Simulation summary

Within GFN1-xTB (tight binding), InGa3As4 [Amm2] is found to have a mean atomic volume of 24 Å³/atom.